DFT results

crystal; symmetry; case; theory; remark; result
molybdenum; No. 229; Ti_Mo-N_i pair, supercell of 108 sites, pair distance 2.15 Å, 4 shared host neighbours, N with 5 neighbouring Mo; PBEsol on rescaled r²SCAN geometries; "not checked against measurements; the interaction reaches far, so further shells and periodic images may matter"; binding energy (positive for attraction) 0.408 eV
copper; No. 225; Si_Cu–S_Cu defect pair, d = 5.24 Å vs 5.05 Å on the ideal lattice, 1 host neighbor in common, 108-site cell; r2SCAN meta-GGA; this method missed its lab check on indium's pairs in Cu and Ag; binding energy (positive for attraction) -0.021 eV
Rh (single atom) / free-standing pristine 1L 1T-ZrS2; -; -; r²SCAN+rVV10; this method missed its lab check; "binding energy at the most stable site, relative to the free atom (positive = bound) 4.52 eV; ΔE at the most stable site vs. bulk Rh 1.26 eV"
one Al atom on free-standing monolayer 1H-TaS2 with O in place of one S of the upper face; -; -; r²SCAN+rVV10 on rev-vdW-DF2 geometries; "this method missed its lab check; noisy, as this method makes the sheet falsely magnetic"; "binding energy at the most stable site, relative to the free atom (positive = bound) 3.64 eV; transition-state energy relative to the isolated atom, for passage through the sheet -0.78 eV; energy of the most strongly bound site measured from the adatom state on the pristine sheet -0.25 eV; ΔETS for passing through the sheet (ref. adatom on pristine sheet) 2.62 eV"